{"formula": "trigonal CoCuIn3", "sg": "P3m1, no. 156", "case": "(11-20) slab, 8.8 Å thick layer", "xc": "vdW-DF3-opt1", "work function φ [eV]": 4.5}
{"formula": "monoclinic Fe13Si2", "sg": "C2/m, no. 12", "case": "(001) slab, 14.0 Å thick layer", "xc": "DFT-PBEsol", "work function φ [eV]": 4.3}
{"formula": "tetragonal Ta3NbMn2", "sg": "P4/mmm, no. 123", "case": "(101) slab, 11.7 Å thick layer", "xc": "DFT-PBEsol", "work function φ [eV]": 4.1}
{"formula": "Fe2Zr3Si4", "case": "(010)-oriented slab, roughly 8 angstroms thick, using the ordered phase's crystallographic axes, outermost iron atoms replaced by cobalt", "xc": "DFT-PBEsol", "work function φ [eV]": 4.4}
{"formula": "MgRuGa", "sg": "I4mm", "case": "(110) surface, 11.2 Å film", "xc": "DFT-PBEsol", "work function φ [eV]": 4.2}
{"formula": "IrIn2", "sg": "I4/mcm", "case": "(101) surface, 6.4 Å film", "xc": "HSE03+SOC", "work function φ [eV]": 4.5}
{"formula": "monoclinic Fe4Pt3Pd2", "sg": "C2/m, no. 12", "case": "(001) slab, 7.7 Å thick layer", "xc": "r2SCAN+rVV10", "work function φ [eV]": 4.8}
{"formula": "tetragonal manganese mononitride", "sg": "I4/m, no. 87", "case": "(110) slab, 15.8 Å thick layer", "xc": "DFT (LDA)", "work function φ [eV]": 5.6}
{"formula": "tetragonal Ta2NbW5", "sg": "I4/mmm, no. 139", "case": "(100) slab, 9.0 Å thick layer", "xc": "DFT-HSE06", "work function φ [eV]": 4.8}
{"formula": "monoclinic Hf2PdSi2", "sg": "C2/m, no. 12", "case": "(010) slab, 7.8 Å thick layer", "xc": "rev-vdW-DF2", "work function φ [eV]": 4.6}
{"formula": "Zr2Al3", "sg": "P4/m", "case": "(110) surface, 9.4 Å film", "xc": "r2SCAN+D3(BJ)", "work function φ [eV]": 3.6}
{"formula": "rhombohedral BaLa2Pt", "sg": "R-3m, no. 166", "case": "(11-20) slab, 10.6 Å thick layer", "xc": "DFT-PBEsol", "work function φ [eV]": 2.8}
{"formula": "monoclinic Pd5Sn", "sg": "C2/m, no. 12", "case": "(100) slab, 4.1 Å thick layer", "xc": "r2SCAN+SOC", "work function φ [eV]": 4.6}
{"formula": "tetragonal HfZrTa2Si2", "sg": "I4mm, no. 107", "case": "(100) slab, 9.5 Å thick layer", "xc": "rev-vdW-DF2", "work function φ [eV]": 4.3}
{"formula": "tetragonal YbAu2Si2", "sg": "I4/mmm, no. 139", "case": "(100) slab, 10.6 Å thick layer", "xc": "r2SCAN+SOC", "work function φ [eV]": 4.4}
{"formula": "CoCrP2", "sg": "P21/m", "case": "(010) surface, 9.2 Å film", "xc": "DFT (LDA)", "remark": "doubtful", "work function φ [eV]": 4.8}
{"formula": "Mn2NiO8", "case": "Fe atom occupying a Mn lattice site (Fe_Mn) in a sheet, substituted fraction x = 1/6", "xc": "PBEsol+U", "work function φ [eV]": 7.4}
{"formula": "Sc3Se", "case": "(001) film, about 8 Å thick, with Al for the outermost Sc", "xc": "DFT-PBEsol", "work function φ [eV]": 4.0}
{"formula": "rhombohedral Ca2BiS", "sg": "R-3m, no. 166", "case": "(11-20) slab, 8.0 Å thick layer", "xc": "DFT (LDA)", "remark": "doubtful", "work function φ [eV]": 3.6}
{"formula": "orthorhombic CaMg5Ag2", "sg": "Immm, no. 71", "case": "(100) slab, 7.2 Å thick layer", "xc": "DFT-r2SCAN", "work function φ [eV]": 3.4}
{"formula": "V4N3", "case": "(100)-oriented slab, ~8 Å thick", "xc": "HISS", "remark": "doubtful: this k-mesh is coarse for a metal", "work function φ [eV]": 3.2}
{"formula": "Ru2Co3", "case": "(001)-oriented slab, thickness ≈ 13 Å, indexed as {110} in the underlying cubic cell, Pd substituted for the outermost Ru", "xc": "DFT-PBEsol", "work function φ [eV]": 4.6}
{"formula": "tetragonal HfCoPt2", "sg": "I4/mmm, no. 139", "case": "(100) slab, 7.8 Å thick layer", "xc": "DFT-PBEsol", "work function φ [eV]": 4.5}
{"formula": "TiPd2", "case": "(001)-oriented slab, ~9 Å thick", "xc": "DFT-PBEsol", "work function φ [eV]": 4.8}